Calculated properties

With DFT (PBEsol), we obtain for IrAgCuGa intermetallic (space group F-43m) a density of states within about 0.2 eV of the Fermi level of 0.368 states/eV per atom, a mean Fermi velocity of 7.377 10⁵ m/s, a Drude plasma energy (mean over directions) of 6.702 eV and a resistivity times mean free path, ρλ (mean over directions) of 9.129 10⁻¹⁶ Ω m².
With DFT (PBEsol), we obtain for Cd4Co (space group I4/m) a density of states within about 0.2 eV of the Fermi level of 0.484 states/eV per atom, a shear modulus (Hill average) of 20.99 GPa, a Young's modulus (Hill average) of 57.25 GPa, an elastic constant C11 of 76.15 GPa, an elastic constant C12 of 56.16 GPa and an elastic constant C13 of 66.14 GPa.
Calculations on Mo6PtRh intermetallic (space group Pm-3) with hybrid DFT (HSE06) yield a density of states within about 0.2 eV of the Fermi level of 0.866 states/eV per atom.
Calculations on ordered PtSe1.5Te0.5 (space group P3m1) (under 2 GPa pressure) with r2SCAN+D3(BJ) yield a density of states within about 0.2 eV of the Fermi level of 0.271 states/eV per atom.
With vdW-DF3-opt1, we obtain for AuCu6Zn intermetallic (space group P4/mmm) (in the NiCu6Zn lattice) a density of states within about 0.2 eV of the Fermi level of 0.249 states/eV per atom.
Calculations on CaZn3Ga intermetallic (space group I4mm) (in the SrZn3Ga lattice) with WC yield a density of states within about 0.2 eV of the Fermi level of 0.404 states/eV per atom.
With DFT (PBEsol), we obtain for zirconium nickel oxide (Zr3NiO) (space group Cmcm) ((010) in-plane biaxial strain of -0.75%) a density of states within about 0.2 eV of the Fermi level of 0.669 states/eV per atom, an energy relative to the unstrained cell of 1.606 meV/atom and a mean in-plane stress, positive in tension of -2.259 GPa.
With r2SCAN+D3(BJ), we obtain for Hf2PS2 (space group R-3m) a density of states within about 0.2 eV of the Fermi level of 0.304 states/eV per atom.
With DFT (r2SCAN), we obtain for yttrium zirconium scandium phosphide (Y2ZrScP2) (space group Immm) ((001) in-plane biaxial strain of -1.6%) a density of states within about 0.2 eV of the Fermi level of 1.013 states/eV per atom, an energy relative to the unstrained cell of 6.209 meV/atom and a mean in-plane stress, positive in tension of -3.104 GPa.
With DFT (r2SCAN), we obtain for NbSiP (space group P4/nmm) a density of states within about 0.2 eV of the Fermi level of 0.218 states/eV per atom.
With DFT (PBEsol), we obtain for CaMgPd2Zn intermetallic (space group I-4m2) a density of states within about 0.2 eV of the Fermi level of 0.358 states/eV per atom, a Drude plasma energy (mean over directions) of 5.296 eV, a Drude plasma energy (in the basal plane) of 5.212 eV, a Drude plasma energy (along c) of 5.461 eV, a resistivity times mean free path, ρλ (mean over directions) of 14.49 10⁻¹⁶ Ω m² and a resistivity times mean free path, ρλ (in the basal plane) of 15.12 10⁻¹⁶ Ω m².
With rVV10, we obtain for HfSnSe2Te2 (space group P-3m1) (-3.6% [0001] uniaxial strain, lateral dimensions fixed) a density of states within about 0.2 eV of the Fermi level of 0.206 states/eV per atom, an energy relative to the unstrained cell of 5.259 meV/atom and a uniaxial stress, positive in tension of -1.656 GPa.